Computed values

The (11-20) surface of Ni2SeS (P-6m2) (7.1 Å film) was studied in DFT-PBE, where its surface energy γ equals 0.16 J/m2.
The (110) surface of beta-LiPb (Pm-3m) (9.9 Å film) was studied in revPBE (remark: doubtful: it includes the strain energy of another functional's geometry), where its surface energy γ equals 0.36 J/m2.